compound; symmetry; functional; calculated gap between filled and empty levels [eV]
Sn₃GeSi₆; #8; AM05; 0.000